Simulation summary

With r2SCAN+rVV10, we obtain for tetragonal ordered Hg<sub>0.5</sub>Zn<sub>0.5</sub>Se (P-4m2) a magnetization M of 0.00 μ_B/atom. Calculations on orthorhombic AuNaSn (Pnma) with a learned potential, quasi-harmonic to first order, on a structure that the potential relaxed and DFT didn't yield an α<sub>L</sub> (directional avg., 300 K, ML potential) of 17.8 ppm/°C, an average Grüneisen parameter at 300 K from a machine-learning potential of 1.50, a thermal pressure coefficient αK_T at 300 K (MLIP) of 2.68 MPa/K, an a-axis CTE at 300 K (MLIP) of 29.9 ppm/°C, an α<sub>b</sub> (300 K, MLIP) of 19.4 ppm/°C and an α<sub>c</sub> (300 K, MLIP) of 4.1 ppm/°C. With r2SCAN+rVV10, we obtain for orthorhombic BrIn<sub>3</sub>P<sub>2</sub>S (Pmn2<sub>1</sub>) a formation energy from the elements of -0.54 eV/atom. Calculations on Li2TeO3 (C2/c) with an optimally tuned hybrid (PBE-based) yield an optimally tuned short-range exact-exchange fraction of 28.6 % and a spatial spread of the Wannier orbital on which the hybrid functional is tuned of 0.98 Å².